Compound & System & Theory & Remark & Result \\
\hline
the reaction Ru(chd)* + O* → Ru* + cyclo[CH(O)CH2CH2CHCHCH]* on Ru(10-15) & chd: 1,3-cyclohexadiene & RPBE//rev-vdW-DF2 & this method puts whole depositions too far uphill & reaction energy (each species adsorbed separately) 1.53 eV \\
reaction C2* → 2 C* on Al-terminated θ-CuAl2(001) & - & rev-vdW-DF2 & not checked against measurements & reaction energy (each species adsorbed separately) 0.25 eV \\
reaction iPr-dad* → CH3CH(CH3)NCHCHNC(CH3)CH3* + H* on Ni/Si-terminated NiSi(111) & iPr-dad: 1,4-diisopropyl-1,4-diazabutadiene & RPBE//rev-vdW-DF2 & not checked against measurements; the surface itself rearranges & reaction energy (each species adsorbed separately) 0.18 eV \\
amorphous Si3N4, surface groups: 4.3 NH2/nm² + 4.3 NH/nm² & reaction N-H* + Mo(NtBu)2(NMe2)2 → N-Mo(NtBu)2(NMe2)* + HNMe2 (Mo(NtBu)2(NMe2)2 = bis(tert-butylimido)bis(dimethylamido)molybdenum), 2.33 nm² supercell & optB88-vdW//r2SCAN+rVV10 & not checked against measurements; its edge-sharing tetrahedra may be unusually reactive; one patch of a glass that a learned potential made; the gaseous product is hardly bound there; the slab has a lower form & reaction energy (from the separated reactants to the adsorbed products) -0.88 eV \\
amorphous SiCN:H dielectric whose H atomic fraction is 39% (represented by Si36N22C28H54) & reaction Si-H + H2O → Si-OH + H2 of one molecule with one Si-H bond, for a representative 1.49 Å bond between the Si under attack (bound to 1 H, 1 N, 2 C) and the leaving-group H (bound to 1 Si) & r2SCAN+rVV10 & this method missed its lab check on reaction energies; the glass is a bond-switching model & reaction energy (from the free gas and the empty glass, with the by-product removed to the gas, negative if favourable) -1.01 eV \\
elementary step CHCHCHCHCH* + * → CHCHCHCHC* + H* on Rh(111) & - & optB88-vdW//rev-vdW-DF2 & not checked against measurements & reaction energy (each species adsorbed separately) -0.20 eV \\
surface reaction AlH2F_ads → AlHF_ads + H_ads on CoAl(110), Al/Co termination & - & r2SCAN+rVV10//rev-vdW-DF2 & this method puts whole depositions too far uphill; the slab's lower magnetic state isn't used & reaction energy (each species adsorbed separately) -0.17 eV \\
the reaction TaI5* → TaI4* + I* on Al-terminated Al3Ta(110) & - & rev-vdW-DF2 & this method puts whole depositions too far uphill & reaction energy (each species adsorbed separately) -1.35 eV \\
aminated monoclinic HfO2(001) surface carrying 3.8 μ-NH2 and 3.8 μ-OH groups per nm² & etch step HBr(g) → Br (on 1 Hf) + H (on 1 O) (HBr splitting its H-Br bond, starting over Hf and O), 1.06 nm² surface cell & RPBE//r2SCAN+rVV10 & not checked against measurements; the surface is metastable, as it has a lower form & reaction energy (from the separated reactants to the product) -0.57 eV \\
elementary step RhF6* + AlH3* → RhF5* + AlH3F* on Al/Rh-terminated RhAl(110) & - & r2SCAN+rVV10//rev-vdW-DF2 & this method puts whole depositions too far uphill & reaction energy (each species adsorbed separately) -4.54 eV \\
elementary step NH3(ads) + O(ads) → NH2(ads) + OH(ads) on the Al-terminated (110) surface of Al3Ti & - & RPBE//rev-vdW-DF2 & not checked against measurements & reaction energy (each species adsorbed separately) 0.27 eV \\
(111) surface of silicon with one Cl atop every top-layer Si atom & etch step (*Si)SiCl3 + *Si-Cl → *Si-*Si + SiCl4(g), where the two that stay were already bonded before the step (SiCl4 leaving, with a neighbour's Cl; once the site has reacted with 2 HCl), 1.15 nm² surface cell & RPBE//r2SCAN+rVV10 & not checked against measurements; includes the strain of a crowded layer & reaction energy (to the separated products, at the best site found) -2.40 eV; reaction energy (to the adsorbed products, before desorption) -1.76 eV \\